Q: What does r²SCAN+rVV10 give for B$_{3}$N$_{3}$H$_{2}$ (space group P2$_{1}$/m)?
A: The formation energy is -0.98 eV per atom.

Q: What does DFT-r2SCAN give for Hf$_{2}$BN (space group Cmcm)?
A: The formation energy is -1.34 eV per atom.